hexagonal In1 Pd3 Sn2 (P6/mmm) was studied in hybrid DFT (HSE06), where its calculated band gap equals 0.0 eV.

FeNi9Cu2 (P4/mmm) (+2.4% uniaxial strain along [001]) was studied in mTASK, where its net magnetic moment equals 0.8 μB/atom.